Computed values

formula, symmetry, functional, remark, "E_mix (ref. Ti3NbN and Ti3NbC, both Pm-3m) [meV per atom]"
Ti6Nb2CN, "Fm-3m, No. 225", LDA, doubtful: it includes the strain energy of another functional's geometry, -7.849